- monoclinic HfO₂, C-Zr pair (C_O–Zr_Hf), charge -1, spin 1/2, on the O site with 4 Hf at a mean 2.20 Å, about C1 symmetry, nucleus: O with 4 Hf at 2.13 to 2.28 Å, 2.66 Å from the atom with the most spin: HSE (remark: this charge is never the stable one) net p-electron spin within the atom's projector augmented-wave sphere 0.021 electrons
- c-In₂O₃, Mn-for-In substitution, on the In site with 6 O neighbours at a mean 2.19 Å, net spin 3 μB at charge +1 and 4 μB at charge 0, in a metastable form at charge +1: HISS (remark: the host also self-traps holes; such values missed their lab check) photon energy of vertical emission on hole capture at charge 0, if radiative 0.30 eV, vertical photoionization energy for hole emission from charge state +1 3.13 eV
- HfZrO₄ (space group #7), W-vacancy pair (W_Hf–Vac_Zr), polar orthorhombic phase, Hf and Zr in alternate (001) planes, charge -3, spin 1/2, about C1 symmetry, nucleus: Zr with 7 O at 2.04 to 2.25 Å, 3.47 Å from the atom with the most spin: DD-PBE0 on HSE06 geometries (remark: hardly checked against measurements for such a metal; the isotropic part is numerically unsure by about 3 MHz; the isotropic part lacks core polarization) ⁹¹Zr isotropic hyperfine coupling constant -13.8 MHz
- H_i point defect near the interface of a-Y₂O₃ on a-SiO₂, 3.7 Å into the amorphous Y2O3 from interface 1, bonded to 1 O at charge +1, bonded to 3 Y at charge -1: TASK (remark: one site in one model; includes a wider rearrangement of the stack; its depth differs with its charge; the same calculation in HSE06 missed its lab check) (+1/-1) charge transition level above the a-Y₂O₃ VBM 2.37 eV
- breaking of the Ge-Si bond in a cluster model of SiGe, Ge(SiH₃)(OH)₂-SiH₃, on reaction with HF in the aqueous phase, 2 further explicit waters, etchant at 1 mol/L, direct path with no adduct: r2SCAN-D4/SMD//B3LYP-D4 (remark: this method missed its lab check; ωB97M-V's barriers for Ge and SiGe are far above those from measured etch rates) Δ‡G at 25 °C (greatest increase from the reactants or any preceding local minimum) 148.2 kJ mol⁻¹, log10 of the pseudo-first-order Eyring rate constant per bond in s⁻¹ at 25 °C and 1 mol/L etchant -13.2
- NH/Rh(100): rev-vdW-DF2 closest N(ads)–Rh(surf) contact 2.12 angstrom, N-H bond length of the adsorbed species 1.03 angstrom
- Si(100)-(2×1) with the dangling bond of every dimer atom saturated by one F, N atom (in C8H24N4Ta; bonded to 2 C and Ta; N-C 1.45 Å, N-Ta 2.00 Å; one of 2 alike) of reacted Ta(NMe2)5 (split into C8H24FN4Ta (with F from the slab, with no bond to the surface) and C2H6N (on Si)), coverage 0.85 per nm²: HSE06 ΔSCF on r2SCAN+rVV10 geometries (remark: its lab check passed, but had no case like this; other products may be lower) N 1s binding energy (referenced to the vacuum level of the adsorbate-free surface, calibrated to one measured line) 403.74 eV
- Co (space group Fm-3m), kink in the step along [011] on the (100) surface, unreconstructed, from the vicinal (11 -2 1) surface with kinks 7.3 Å apart and terraces 9.0 Å wide, mean over the Co atoms with 10 neighbours within 2.94 Å: GGA-PBEsol displacement Δz from the ideal bulk site along the outward normal of the vicinal surface 0.02 angstrom, average bond length change relative to bulk -0.4 %, εd − EF (occupied states only) -2.18 eV, magnetic moment on the atom 1.69 Bohr magnetons